r²SCAN run on RbScTe2 in P63/mmc (remark: without LO-TO splitting) finished: highest optical phonon frequency at Γ = 248 cm^-1
PET-MAD-S 1.6 (machine-learned potential) run on Rh2LaB2O in I4/mmm, +1.5% shear deformation between [110] and [001] (remark: without LO-TO splitting) finished: highest optical phonon frequency at Γ = 669 cm^-1
PBEsol run on ordered Mg0.5Hg0.5SiSb2 in I-4 (remark: without LO-TO splitting) finished: highest optical phonon frequency at Γ = 333 cm^-1
r²SCAN run on ReFeB2 in Amm2, on the lattice of MnFeB2 (remark: without LO-TO splitting) finished: highest optical phonon frequency at Γ = 848 cm^-1